AM05 predicts that a 2D sheet of InGaSeTe (+1.2% biaxial strain in its plane) has a computed electronic band gap of 0.66 eV.
MACE-MPA-0 (machine-learned potential) gives TiPt2Al3 in P-3m1 a volume per atom of 15.6 Å³ per atom.